Computed values

At the HSE06@PBE level, the (11-20) face of trigonal GaAl<sub>2</sub>Sb<sub>3</sub> [#156] (8.8 Å slab) shows a computed electronic band gap of 1.28 eV.